{"compound": "Pb2CdSnSe2S2", "space_group": "Pm", "system": "+1.6% biaxial strain in the (100) plane", "method": "PBEsol", "E_strained − E_unstrained [meV/atom]": 2.845, "⟨σ∥⟩ (tension positive) [GPa]": 1.186}
{"compound": "Hg3PbSSe3", "space_group": "P3m1", "system": "-4.5% biaxial strain in the (0001) plane", "method": "r2SCAN", "E_strained − E_unstrained [meV/atom]": 29.30, "⟨σ∥⟩ (tension positive) [GPa]": -3.448}
{"compound": "Al2In3As2Sb3", "space_group": "R3m", "system": "-3% biaxial strain in the (0001) plane", "method": "PBEsol", "E_strained − E_unstrained [meV/atom]": 17.87, "⟨σ∥⟩ (tension positive) [GPa]": -3.306}
{"compound": "CdNiF6", "space_group": "R-3", "system": "+2% uniaxial strain along [0001]", "method": "r2SCAN", "E_strained − E_unstrained [meV/atom]": 0.693, "uniaxial stress (tension positive) [GPa]": 1.085}
{"compound": "Ga5InAg", "space_group": "P4/mmm", "system": "+2.4% biaxial strain in the (110) plane", "method": "PET-OMat-S (machine-learned potential)", "remark": "doubtful: it relaxed to a cell whose proportions differ from the given one's by over 8%", "E_strained − E_unstrained [meV/atom]": 3.747, "⟨σ∥⟩ (tension positive) [GPa]": 1.163}
{"compound": "Co4MgCa", "space_group": "F-43m", "system": "-0.75% uniaxial strain along [001]", "method": "PET-OMat-S (machine-learned potential)", "E_strained − E_unstrained [meV/atom]": 0.158, "uniaxial stress (tension positive) [GPa]": -0.473}
{"compound": "TiSnPtS6", "space_group": "P3m1", "system": "+1.6% biaxial strain in the (0001) plane", "method": "r2SCAN+rVV10", "E_strained − E_unstrained [meV/atom]": 5.870, "⟨σ∥⟩ (tension positive) [GPa]": 2.878}
{"compound": "vanadium tetraphosphide (VP4)", "space_group": "C2/c", "system": "+1.5% biaxial strain in the (100) plane", "method": "PET-MAD-S 1.6 (machine-learned potential)", "E_strained − E_unstrained [meV/atom]": 4.563, "⟨σ∥⟩ (tension positive) [GPa]": 3.064}
{"compound": "In7P5As2", "space_group": "I-4m2", "system": "+3% biaxial strain in the (100) plane", "method": "PET-OMAD-S (machine-learned potential)", "E_strained − E_unstrained [meV/atom]": 16.89, "⟨σ∥⟩ (tension positive) [GPa]": 3.345}
{"compound": "GaIn5As2Sb4", "space_group": "Pm", "system": "+0.5% uniaxial strain along [010]", "method": "PET-OMAD-S (machine-learned potential)", "E_strained − E_unstrained [meV/atom]": 0.085, "uniaxial stress (tension positive) [GPa]": 0.187}
{"compound": "Sb2InSn", "space_group": "P4/mmm", "system": "-1% biaxial strain in the (001) plane", "method": "HSE06", "remark": "doubtful", "E_strained − E_unstrained [meV/atom]": 2.779}
{"compound": "wurtzite-stannite copper cadmium germanium sulfide", "system": "-0.5% biaxial strain in the (010) plane", "method": "PET-MAD-S 1.6 (machine-learned potential)", "E_strained − E_unstrained [meV/atom]": 0.338, "⟨σ∥⟩ (tension positive) [GPa]": -0.560}
{"compound": "BaGe7P12", "space_group": "R-3", "system": "+2% biaxial strain in the (0001) plane, other dimensions held", "method": "r2SCAN", "E_strained − E_unstrained [meV/atom]": 6.914, "⟨σ∥⟩ (tension positive) [GPa]": 2.546}
{"compound": "FeNi4Zn3", "space_group": "P4/mmm", "system": "+2% biaxial strain in the (001) plane, other dimensions held", "method": "PBEsol", "E_strained − E_unstrained [meV/atom]": 8.965, "⟨σ∥⟩ (tension positive) [GPa]": 6.458}
{"compound": "chromium diboride (CrB2)", "space_group": "R-3m", "system": "-2.4% biaxial strain in the (10-10) plane", "method": "SevenNet-0 (machine-learned potential)", "E_strained − E_unstrained [meV/atom]": 11.21, "⟨σ∥⟩ (tension positive) [GPa]": -9.820}
{"compound": "gray arsenic", "system": "-1.2% biaxial strain in the (0001) plane", "method": "PET-OMat-S+D3(BJ) (machine-learned potential)", "E_strained − E_unstrained [meV/atom]": 2.237, "⟨σ∥⟩ (tension positive) [GPa]": -1.440}